TiCd (P4/nmm, no. 129)
functional: PBEsol
remark: doubtful
average vF: 3.747 10⁵ m/s

AuCu2In (P3m1, no. 156), on the lattice of AuAg2In
functional: rVV10
remark: doubtful
average vF: 9.036 10⁵ m/s